First-principles data

r2SCAN+rVV10 run on P63/mmc NiAs(10-11) on R-3m TlErS2(0001) (remark: this method failed a lab check: work of separation) finished: work of separation = 0.63 J/m²
r2SCAN+rVV10 run on P63/mmc Ti2AlN(0001) on I4/mmm Ba4As2O(101) (remark: this method failed a lab check: work of separation) finished: work of separation = 1.69 J/m²
r2SCAN+rVV10 run on P6_3/mmc Hf2S (0001)/Pnna BiTaO4 (010) junction (remark: this method failed a lab check: work of separation) finished: work of separation = 2.99 J/m²
r2SCAN+rVV10 run on R-3m CuCrO2 (01-12)/Pm-3m KMgH3 (110) junction finished: work of separation = 0.91 J/m², shortest distance across = 1.66 Å, interface dipole = 0.81 eV
r2SCAN+rVV10 run on Fd-3m LuRh2(110) on Pm-3m LaAlO3(110) (remark: this method failed a lab check: work of separation) finished: work of separation = 2.07 J/m²
r2SCAN+rVV10 run on Tl (0001) deposited on polar orthorhombic hafnia-structured ZrO2 (110) (remark: this method failed a lab check: a work of adhesion's change between two substrates) finished: work of separation = 0.74 J/m², work of adhesion (at most twice the metal's surface energy) = 0.74 J/m², contact angle = 54 degrees
r2SCAN+rVV10 run on P-6m2 WN (10-10)/Pm-3m NbO (100) junction finished: work of separation = 5.18 J/m², shortest distance across = 2.28 Å, contact potential = 1.74 eV
r2SCAN+rVV10 run on R-3m As(0001) on Fm-3m TaC(100) finished: work of separation = 1.00 J/m², shortest distance across = 2.78 Å, contact potential = 0.74 eV
r2SCAN+rVV10 run on Fm-3m ScAs (100)/Pm-3m NiAl (110) junction finished: work of separation = 1.74 J/m², shortest distance across = 2.33 Å, contact potential = -0.57 eV
r2SCAN+rVV10 run on Pnma BaSi2O5(100) on P42/m La2Pd2O5(111) finished: work of separation = 1.14 J/m², shortest distance across = 2.08 Å, interface dipole = -2.07 eV
r2SCAN+rVV10 run on I-42m NiSi3P4 (100)/I4/mmm Ba4Sb2O (001) junction finished: work of separation = 0.96 J/m², shortest distance across = 2.60 Å, interface dipole = 2.08 eV
r2SCAN+rVV10 run on Pd (111) deposited on ZnAl2O4 (001) (remark: this method failed a lab check: a work of adhesion's change between two substrates) finished: work of separation = 1.06 J/m², work of adhesion (at most twice the metal's surface energy) = 1.06 J/m², contact angle = 116 degrees
r2SCAN+rVV10 run on P6_3/mmc LiO (10-10)/R-3m MgCN2 (01-12) junction finished: work of separation = 0.61 J/m², shortest distance across = 1.91 Å, interface dipole = -1.28 eV
r2SCAN+rVV10 run on P63mc CdS(0001)A on R-3c Cr2O3(0001) finished: work of separation = 0.80 J/m², shortest distance across = 2.34 Å, interface dipole = 0.77 eV
r2SCAN+rVV10 run on P-3m1 CaCd2Sb2 (0001)/R-3c FeBO3 (0001) junction finished: work of separation = 0.84 J/m², shortest distance across = 2.30 Å, interface dipole = -2.02 eV
r2SCAN+rVV10 run on Pnma Co2Si(100) on Pnma Ca3SiO(110) (remark: this method failed a lab check: work of separation) finished: work of separation = 2.30 J/m²